{"formula": "cubic Ca2TiO4", "sg": "No. 227", "xc": "r2SCANh", "volume [Å³/atom]": 13}